DFT results

Q: What does r2SCAN give for NaMoS2 [F-43m]?
A: The theoretical band gap is 0.96 eV.